DFT results

CH3CH(CH3)OH* → CH3CH(CH3)O* + H* on acac-precovered Mo(110) (2.3 acac/nm²), 1.75 nm² cell, acac: acetylacetonate; harmonic transition-state theory on rev-vdW-DF2 (remark: this method missed its lab check on clean surfaces' barriers; the layer has a lower arrangement that the search missed; may be too fast, as any rise to the separated fragments isn't counted); log10 of the forward rate constant in s⁻¹ at 200 °C: 12.7; log10 of the forward rate constant in s⁻¹ at 300 °C: 12.8; log10 of the forward rate constant in s⁻¹ at 400 °C: 12.8
reaction Ir(C2H4)2(Cp)* + O* → Ir(cyclo[CCHCHCHCH])(C2H4)2* + OH* on Ir(100); harmonic transition-state theory on RPBE//rev-vdW-DF2 (remark: a lower minimum lies just before the saddle; DFT didn't follow the whole path); 200 °C forward rate constant per site at unit coverages, log10(k/s⁻¹): 9.8; 300 °C forward rate constant per site at unit coverages, log10(k/s⁻¹): 10.2; 400 °C forward rate constant per site at unit coverages, log10(k/s⁻¹): 10.5
cyclo[C(CHO)CHCHCHCH]_ads → cyclo[C(CO)CHCHCHCH]_ads + H_ads at the platinum (111) surface; harmonic transition-state theory on r2SCAN+rVV10//rev-vdW-DF2 (remark: the same calculation in rev-vdW-DF2 missed its lab check on barriers); log10 of the forward rate constant in s⁻¹ at 200 °C: 8.6; log10 of the forward rate constant in s⁻¹ at 300 °C: 9.5; log10 of the forward rate constant in s⁻¹ at 400 °C: 10.2; log10 of the backward rate constant in site⁻¹ s⁻¹ at 300 °C and unit coverages: 3.5
reaction Ru(dmpd)2* + O* → Ru(CH3C(CH2)CHC(CH2)CH2)(dmpd)* + OH* on Ru(10-15) precovered with 5.9 O per nm², 1.69 nm² cell, dmpd: 2,4-dimethylpentadienyl; harmonic transition-state theory on optB88-vdW//rev-vdW-DF2 (remark: the same calculation in rev-vdW-DF2 missed its lab check on clean surfaces' barriers; the layer rearranges into a higher form than its reference, and a lower one may exist; the search may have missed a lower arrangement of the layer; may be too fast, as any rise to the separated fragments isn't counted); 200 °C forward rate constant per site at unit coverages, log10(k/s⁻¹): -0.3; 300 °C forward rate constant per site at unit coverages, log10(k/s⁻¹): 2.0; 400 °C forward rate constant per site at unit coverages, log10(k/s⁻¹): 3.7
the reaction Si2H6* → 2 SiH3* on Si-terminated CoSi2(111) precovered with 3.4 acac per nm², 1.49 nm² cell, acac: acetylacetonate; harmonic transition-state theory on RPBE//rev-vdW-DF2 (remark: the layer has a lower arrangement that the search missed; the barrier may be too high, as the path starts above the reactants' lowest state; the surface itself rearranges; the layer rearranges into a higher form than its reference, and a lower one may exist; the barrier may be too low, as DFT didn't follow the whole path; the reactant is unbound in this method, so this means little); log10 of the forward rate constant in s⁻¹ at 200 °C: -17.1; log10 of the forward rate constant in s⁻¹ at 300 °C: -12.1; log10 of the forward rate constant in s⁻¹ at 400 °C: -8.6
the reaction Ni(Me-amd)2* → Ni(CH3NC(CH3)NCH2)(Me-amd)* + H* on Ni/Si-terminated NiSi(111) precovered with 2.6 N(CH3)2 per nm², 1.54 nm² cell, Me-amd: N,N'-dimethylacetamidinate; harmonic transition-state theory on RPBE//rev-vdW-DF2 (remark: the surface itself rearranges; a bond is so stretched that an adsorbate may be little more than its pieces; the layer rearranges into a higher form than its reference, and a lower one may exist; only an estimate, as no saddle converged; may be too fast, as any rise to the separated fragments isn't counted; the reactant is unbound in this method, so this means little); log10 of the forward rate constant in s⁻¹ at 200 °C: -0.5; log10 of the forward rate constant in s⁻¹ at 300 °C: 1.9; log10 of the forward rate constant in s⁻¹ at 400 °C: 3.6
the reaction AlH3(N(CH3)3)* → AlH3* + N(CH3)3* on Al/Ni-terminated NiAl(110) precovered with 2.4 dmap per nm², 1.64 nm² cell, dmap: 1-dimethylamino-2-propoxide; harmonic transition-state theory on r2SCAN+rVV10//rev-vdW-DF2 (remark: the same calculation in rev-vdW-DF2 missed its lab check on clean surfaces' barriers; the layer has a lower arrangement that the search missed; the barrier may be far too high, as the path may not begin at the reactant's lowest pose; may be too fast, as any rise to the separated fragments isn't counted); log10 of the forward rate constant in s⁻¹ at 200 °C: 4.7; log10 of the forward rate constant in s⁻¹ at 300 °C: 6.1; log10 of the forward rate constant in s⁻¹ at 400 °C: 7.1
elementary step HfHF* → HfF* + H* at the Hf/N-terminated (100) surface of HfN; harmonic transition-state theory on rev-vdW-DF2 (remark: this method missed its lab check on barriers); log10 of the forward rate constant in s⁻¹ at 200 °C: -0.9; log10 of the forward rate constant in s⁻¹ at 300 °C: 1.6; log10 of the forward rate constant in s⁻¹ at 400 °C: 3.4; log10 of the backward rate constant in site⁻¹ s⁻¹ at 300 °C and unit coverages: 8.9
reaction Cu(Me-amd)* → Cu* + Me-amd* on Al-terminated θ-CuAl2(001) precovered with 21.9 Cu per nm², 1.46 nm² cell, Me-amd: N,N'-dimethylacetamidinate; harmonic transition-state theory on rev-vdW-DF2 (remark: this method missed its lab check on clean surfaces' barriers; the surface itself rearranges; the layer rearranges into a lower form than its reference; an adsorbed state may be short-lived; the layer has a lower arrangement that the search missed; the barrier may be too high, as the path starts above the reactants' lowest state; counts from the reactant's rearranged layer; the top may be too high, as its layer is in a higher form than the reactant's; the layer is metastable; may be too fast, as any rise to the separated fragments isn't counted); log10 of the forward rate constant in s⁻¹ at 200 °C: 5.0; log10 of the forward rate constant in s⁻¹ at 300 °C: 6.4; log10 of the forward rate constant in s⁻¹ at 400 °C: 7.4
formation of CH2OH* and H* from CH3OH* on the Rh(111) slab with Cp preadsorbed at a surface density of 1.9 nm⁻², 1.57 nm² surface supercell; harmonic transition-state theory on rev-vdW-DF2 (remark: this method missed its lab check on clean surfaces' barriers); log10 of the forward rate constant in s⁻¹ at 200 °C: 6.3; log10 of the forward rate constant in s⁻¹ at 300 °C: 7.3; log10 of the forward rate constant in s⁻¹ at 400 °C: 8.0; log10 of the backward rate constant in site⁻¹ s⁻¹ at 300 °C and unit coverages: 7.2
dissociation of SiBr3I* into SiBr2I* and Br* on the Si-terminated HfSi(210) surface (lattice parameters b < c < a); harmonic transition-state theory on optB88-vdW//rev-vdW-DF2 (remark: the same calculation in rev-vdW-DF2 missed its lab check on barriers; an adsorbate has partly split; a pose with a barely broken bond is lower; a lower path, on which other bonds change too, may exist; the barrier may be too low, as DFT didn't follow the whole path; it probably has a faster way to split); log10 of the forward rate constant in s⁻¹ at 200 °C: 9.0; log10 of the forward rate constant in s⁻¹ at 300 °C: 9.5; log10 of the forward rate constant in s⁻¹ at 400 °C: 9.8
reaction AlH3(N(CH3)3)* → AlH3* + N(CH3)3* on Al/Rh-terminated RhAl(110) precovered with 15.8 Rh per nm², 1.01 nm² surface supercell; harmonic transition-state theory on r2SCAN+rVV10//rev-vdW-DF2 (remark: the same calculation in rev-vdW-DF2 missed its lab check on clean surfaces' barriers; an adsorbed state may be short-lived; it may split as it lands; only an estimate, as no saddle converged; may be too fast, as any rise to the separated fragments isn't counted); log10 of the forward rate constant in s⁻¹ at 200 °C: -5.7; log10 of the forward rate constant in s⁻¹ at 300 °C: -2.4; log10 of the forward rate constant in s⁻¹ at 400 °C: -0.1
reaction Ru(EtCp)2* → Ru(cyclo[C(CHCH3)CHCHCHCH])(EtCp)* + H* on Al-terminated RuAl(100) precovered with 6.2 CH3 per nm², 1.61 nm² surface supercell; harmonic transition-state theory on rev-vdW-DF2 (remark: this method missed its lab check on clean surfaces' barriers; may be too fast, as any rise to the separated fragments isn't counted); log10 of the forward rate constant in s⁻¹ at 200 °C: -3.9; log10 of the forward rate constant in s⁻¹ at 300 °C: -0.9; log10 of the forward rate constant in s⁻¹ at 400 °C: 1.2; log10 of the probability of reaction per impinging gas molecule at 300 °C, provided the layer does not block it: -12.9
splitting of surface-bound SiBr2Cl into surface-bound SiBrCl and one bromine adatom on the silicon/titanium-terminated (131) face of C54 TiSi2 (a-axis shortest, c-axis longest); harmonic transition-state theory on r2SCAN+rVV10//rev-vdW-DF2 (remark: the same calculation in rev-vdW-DF2 missed its lab check on barriers; the saddle is mainly another motion than the bond's breaking; further bonds break past the saddle); log10 of the forward rate constant in s⁻¹ at 200 °C: 7.4; log10 of the forward rate constant in s⁻¹ at 300 °C: 8.3; log10 of the forward rate constant in s⁻¹ at 400 °C: 8.8; log10 of the backward rate constant in site⁻¹ s⁻¹ at 300 °C and unit coverages: -3.6
the reaction SiHCl3* → SiHCl2* + Cl* on Si-terminated tetragonal MoSi2(112) precovered with 14.5 F per nm², 1.24 nm² cell; harmonic transition-state theory on r2SCAN+rVV10//rev-vdW-DF2 (remark: the same calculation in rev-vdW-DF2 missed its lab check on clean surfaces' barriers; the surface itself rearranges; the layer has a lower arrangement that the search missed; the layer rearranges into a higher form than its reference, and a lower one may exist; may include a further rebuilding of the surface); log10 of the forward rate constant in s⁻¹ at 200 °C: -24.1; log10 of the forward rate constant in s⁻¹ at 300 °C: -17.8; log10 of the forward rate constant in s⁻¹ at 400 °C: -13.4
dissociation of adsorbed AlI3 into adsorbed AlI2 and I on PF3-precovered Al/Co-terminated CoAl(110) (3.3 PF3/nm²), 0.91 nm² surface supercell; harmonic transition-state theory on rev-vdW-DF2 (remark: this method missed its lab check on clean surfaces' barriers; an adsorbed state may be short-lived; the layer rearranges into a higher form than its reference, and a lower one may exist; may be too fast, as any rise to the separated fragments isn't counted); log10 of the forward rate constant in s⁻¹ at 200 °C: 9.3; log10 of the forward rate constant in s⁻¹ at 300 °C: 9.8; log10 of the forward rate constant in s⁻¹ at 400 °C: 10.2
SiBrCH3* dissociation to CH3* and SiBr* on the Si termination of ZrSi2(021) (c < a < b setting); harmonic transition-state theory on RPBE//rev-vdW-DF2; log10 of the forward rate constant in s⁻¹ at 200 °C: -2.3; log10 of the forward rate constant in s⁻¹ at 300 °C: 0.3; log10 of the forward rate constant in s⁻¹ at 400 °C: 2.1; log10 of the backward rate constant in site⁻¹ s⁻¹ at 300 °C and unit coverages: -4.1
decomposition of Al(CH3)2Cl* to Al(CH3)Cl* + CH3* on Al-terminated Al3Ta(110) with an overlayer of 17.2 Al atoms nm⁻², 1.4 nm² surface supercell; harmonic transition-state theory on RPBE//rev-vdW-DF2 (remark: may be too fast, as any rise to the separated fragments isn't counted); log10 of the forward rate constant in s⁻¹ at 200 °C: 7.3; log10 of the forward rate constant in s⁻¹ at 300 °C: 8.1; log10 of the forward rate constant in s⁻¹ at 400 °C: 8.6; log10 of the probability of reaction per surface impingement from the gas at 300 °C: -7.7
the reaction HF* → F* + H* on Ru/Si-terminated CsCl-type RuSi(110) precovered with 14.4 F per nm², 0.97 nm² cell; harmonic transition-state theory on r2SCAN+rVV10//rev-vdW-DF2 (remark: the same calculation in rev-vdW-DF2 missed its lab check on clean surfaces' barriers; the surface itself rearranges; the layer rearranges into a lower form than its reference; an adsorbed state may be short-lived; the layer has a lower arrangement that the search missed; counts from the reactant's rearranged layer; the search may have missed a lower arrangement of the layer; may include a further rebuilding of the surface; the layer is metastable); log10 of the forward rate constant in s⁻¹ at 200 °C: -2.0; log10 of the forward rate constant in s⁻¹ at 300 °C: 0.6; log10 of the forward rate constant in s⁻¹ at 400 °C: 2.5
the reaction Cu(P(CH3)3)(acac)* → Cu(P(CH3)3)* + acac* on Al/Cu-terminated η2-CuAl(001) (axes b < c < a), acac: acetylacetonate; harmonic transition-state theory on optB88-vdW//rev-vdW-DF2 (remark: the same calculation in rev-vdW-DF2 missed its lab check on barriers); log10 of the forward rate constant in s⁻¹ at 200 °C: 9.7; log10 of the forward rate constant in s⁻¹ at 300 °C: 10.2; log10 of the forward rate constant in s⁻¹ at 400 °C: 10.5; log10 of the backward rate constant in site⁻¹ s⁻¹ at 300 °C and unit coverages: 4.9; log10 of the probability of reaction per surface impingement from the gas at 300 °C: 0.0
CH3CCH(ads) → CH3CC(ads) + H(ads) on the W(110) surface; harmonic transition-state theory on optB88-vdW//rev-vdW-DF2 (remark: the same calculation in rev-vdW-DF2 missed its lab check on barriers); log10 of the forward rate constant in s⁻¹ at 200 °C: 2.6; log10 of the forward rate constant in s⁻¹ at 300 °C: 4.5; log10 of the forward rate constant in s⁻¹ at 400 °C: 5.9; log10 of the backward rate constant in site⁻¹ s⁻¹ at 300 °C and unit coverages: 3.7; log10 of the probability of reaction per surface impingement from the gas at 300 °C: 0.0
reaction IrCl(CO)* → IrCl* + CO* on Al/Ir-terminated IrAl(110) precovered with 4.9 I per nm², 1.02 nm² surface supercell; harmonic transition-state theory on rev-vdW-DF2 (remark: this method missed its lab check on clean surfaces' barriers); log10 of the forward rate constant in s⁻¹ at 200 °C: -5.1; log10 of the forward rate constant in s⁻¹ at 300 °C: -1.9; log10 of the forward rate constant in s⁻¹ at 400 °C: 0.3; log10 of the backward rate constant in site⁻¹ s⁻¹ at 300 °C and unit coverages: -4.2
reaction cyclo[CCHCHCHCH]* → cyclo[CCCHCHCH]* + H* on Al-terminated D023-ZrAl3(110); harmonic transition-state theory on RPBE//rev-vdW-DF2; log10 of the forward rate constant in s⁻¹ at 200 °C: 0.8; log10 of the forward rate constant in s⁻¹ at 300 °C: 2.8; log10 of the forward rate constant in s⁻¹ at 400 °C: 4.3; log10 of the backward rate constant in site⁻¹ s⁻¹ at 300 °C and unit coverages: 4.9
reaction Al(acac)* → Al* + acac* on Al-terminated Ni2Al3(10-11), acac: acetylacetonate; harmonic transition-state theory on optB88-vdW//rev-vdW-DF2 (remark: the same calculation in rev-vdW-DF2 missed its lab check on barriers); log10 of the forward rate constant in s⁻¹ at 200 °C: 3.8; log10 of the forward rate constant in s⁻¹ at 300 °C: 5.4; log10 of the forward rate constant in s⁻¹ at 400 °C: 6.5; log10 of the backward rate constant in site⁻¹ s⁻¹ at 300 °C and unit coverages: 2.9